Zr2Ti3RuN6 (C2/m) | HSE06 hybrid DFT | calculated band gap E$_g$ 0.00 eV
Cs2TlAs (P21/m), (010) surface, 7.5 Å film | HSE12s | calculated band gap E$_g$ 0.83 eV
CuAuAg$_3$ (C2/c, monoclinic) | EAM (force field) | shear modulus (VRH average) 37.11 GPa | Young's modulus E in the Hill approximation 101.3 GPa | highest Γ-point phonon frequency of the simulation cell 188.8 1/cm | isotropic Poisson ratio (VRH) 0.364 | longitudinal acoustic velocity (polycrystalline average) 3.791 km s⁻¹ | v$_t$ (polycrystal) 1.752 km s⁻¹
ordered Cs$_{0.5}$Rb$_{0.5}$Sn$_2$Br$_5$ (I422, tetragonal) | MS2 | calculated band gap E$_g$ 2.50 eV
Ba2BiNbO6 (C2/m), (010) surface, 6.0 Å film | HSE06 hybrid DFT | ionization energy 6.28 eV
Mg2La4HgSn (Pmmm) | GGA-PBEsol | heat of formation -0.39 eV per atom
ordered Hf$_{0.5}$Ti$_{0.5}$PtSe$_4$ (C2, monoclinic) | r2SCAN+D3(BJ) | orientationally averaged effective hole mass (harmonic average) 0.619 mₑ
RbMnO$_2$ (P-1, triclinic) | PBEsol+U (remark: not the ground state) | maximum spin magnetic moment on a single atom 3.800 μ_B
Sc$_2$Co$_3$Ga (R-3m, rhombohedral), neutral interstitial oxygen atom, periodic cell with 24 atoms | r2SCAN meta-GGA | D(E) averaged from about 0.4 eV below to about 0.4 eV above E$_F$ 0.736 states/eV per atom | spin polarization P close to the Fermi level -33.23 % | total spin magnetic moment of the cell 11.82 μ_B | maximum spin magnetic moment on a single atom 1.554 μ_B
(010)-oriented AgZnGaSe$_3$ surface (Cm, monoclinic), thickness t = 6.0 Å | N12-SX (remark: doubtful: this k-mesh is coarse for a metal) | ionization energy 6.00 eV
Nb$_2$AlC MAX phase, tungsten substitutional on aluminum, 1 in every 8 substituted | r2SCAN+SOC (remark: doubtful) | substitution energy E$_{sub}$ 2.21 eV
Rb2AgRhCl6 (Fm-3m), (110) surface, 14.0 Å film | r2SCAN meta-GGA | avg. NN distance r$_{NN}$ 2.603 Å | film thickness measured between the outermost atomic centers 13.93 Å | min. internuclear distance 2.310 Å
MgPd$_2$Cu, (110) surface slab, around 11 angstroms thick, outermost copper swapped out for aluminum | r2SCAN meta-GGA | D(E) averaged from about 0.2 eV below to about 0.2 eV above E$_F$ 0.353 states/eV per atom
Ca$_6$AgGa$_5$ (Cmmm, orthorhombic), neutral calcium vacancy (next to 2 Ag and 6 Ga), periodic cell with 36 atoms | GGA-PBEsol | D(E) averaged from about 0.4 eV below to about 0.4 eV above E$_F$ 0.520 states/eV per atom
Sr$_2$AlNbO$_6$ (I4/m, tetragonal) | HSE06 hybrid DFT | calculated largest energy gap near the Fermi level 4.584 eV | calculated occupied-unoccupied gap 4.584 eV
Zr$_3$Mn$_3$Ir$_3$SiGe$_2$ (Imm2, orthorhombic) | HSE06 hybrid DFT | volume per atom 14.6 A^3/atom
(0001)-oriented Pt$_3$Al$_2$ surface (P6$_3$/mmc, hexagonal), thickness t = 13.0 Å | HSE12 (remark: doubtful) | work function Φ 4.83 eV
Mo2Ir3Rh3 (P-6m2) | DFT-LDA | D(E) averaged from about 0.4 eV below to about 0.4 eV above E$_F$ 0.739 states/eV per atom
Mn$_3$Ir$_2$Pt$_{10}$Ga (Pmm2, orthorhombic), dopants on nearby sites | r2SCAN+rVV10 | D(E) averaged from about 0.4 eV below to about 0.4 eV above E$_F$ 0.664 states/eV per atom | spin polarization P close to the Fermi level 19.75 % | total spin magnetic moment of the cell 12.8 μ_B | maximum spin magnetic moment on a single atom 4.122 μ_B
Sr$_2$CaAu$_2$ (P4/mbm, tetragonal) | GGA-PBEsol | compression modulus 40 GPa
ordered SnW$_{0.5}$Mo$_{0.5}$S$_4$ (P3m1, trigonal), neutral sulfur antisite on the tin site (site 1 of 2), periodic cell with 36 atoms | HSE06+D3(BJ) | calculated largest energy gap near the Fermi level 0.208 eV | calculated occupied-unoccupied gap 0.208 eV
D019 Fe$_3$Sn, indium substitutional on iron, 1 in every 18 substituted | MACE-MPA-0 (machine-learned potential) | substitution energy E$_{sub}$ 0.91 eV
Ag3AsO4 (R3c) | GGA-PBEsol | median optical transition energy 4.654 eV
ScTaCr$_4$ (F-43m, cubic), hafnium substitutional on scandium, 1 in every 4 substituted | r2SCAN+SOC | substitution energy E$_{sub}$ -0.74 eV